Computed values

With hybrid DFT (HSE06), we obtain for CaP4O11 (Cmce) a calculated band gap of 7.41 eV. With DFT (r2SCAN), we obtain for Cu4AgBi (F-43m) a calculated band gap of 0.00 eV.